Calculated properties

At the GGA-PBEsol level, chalcopyrite LiGaTe2 (space group I-42d) shows a bulk modulus of 30 GPa.